Calculated properties

With RPBE on r²SCAN geometries, we obtain for W migration by the interstitial mechanism in MoP (space group P-6m2) (remark: not checked against measurements) an energy of the true interstitial above the lowest form, where it takes a host atom's site of 0.25 eV.